Q: What does r2SCAN+rVV10 give for the reaction Si-CH3 + HCl → Si-Cl + CH4 of one molecule with one Si-CH3 bond in organosilicate glass (SiCOH) with two methyl groups to three Si (modelled as Si27C18O45H54) (at one 1.85 Å bond picked for a low product, with the attacked Si bonded to 3 O and 1 C, and the leaving C to 3 H and 1 Si at angles of 111°, 111° and 111° to the bond, in the product) (remark: the glass is a bond-switching model)?
A: The Bader charge on Si at the site of attack is 3.20 e and the Bader charge of the chlorine from the molecule is -0.78 e.

Task: estimate the r2SCAN+rVV10 result for the reaction Si-N + HF → Si-F + H-N of one molecule with one Si-N bond in a-SiCN:H (39 at.% H, Si₃₆N₂₂C₂₈H₅₄) (at one 1.72 Å bond picked as typical, with the attacked Si bonded to 3 N and 1 C, and the leaving N to 1 H and 2 Si at angles of 118° and 128° to the bond, in the product) (remark: the glass is a bond-switching model).
Answer: Bader charge on Si at the site of attack 3.09 e, Bader charge on the leaving N atom -1.59 e, Bader charge of the fluorine from the molecule -0.89 e and QTAIM charge of the transferred H atom 0.41 e

Q: What does r2SCAN+rVV10 give for the reaction Si-C + H2O → Si-OH + H-C of one molecule with one Si-C bond in amorphous Si₄₀C₄₄H₆₀ (SiC:H, [H] = 42 at.%) (at one 1.9 Å bond picked for a low transition state, with the attacked Si bonded to 4 C, and the leaving C to 4 Si at angles of 86°, 121° and 122° to the bond, at the transition state) (remark: the glass is a bond-switching model)?
A: The Bader charge on Si at the site of attack is 2.80 e, the Bader charge on the leaving C atom is -2.56 e, the Bader charge of the oxygen from the molecule is -1.34 e and the QTAIM charge of the transferred H atom is 0.44 e.